First-principles data

B on Si's site next to Hf on Si's site in α-quartz SiO2 (P3221) (in its lowest form at each charge) was studied in HSE06 (remark: the supercell may bias an open shell's anisotropy; not checked against measurements), where its ΔE_f (q = 0) at a hydrostatic volume change ΔV/V_0 = -1.5% equals 23 meV, its ΔE_f (q = 0) at a hydrostatic volume change ΔV/V_0 = +1.5% equals -22 meV, its formation enthalpy change of the defect in charge state 0 with -2% equibiaxial strain in the (001) plane equals 32 meV, its E_form(ε = -1%) − E_form(ε = 0), uniaxial σ ∥ [100], q = 0, lowest-energy orientation equals -48 meV and its E_form(ε = +1%) − E_form(ε = 0), uniaxial σ ∥ [100], q = 0, lowest-energy orientation equals -46 meV.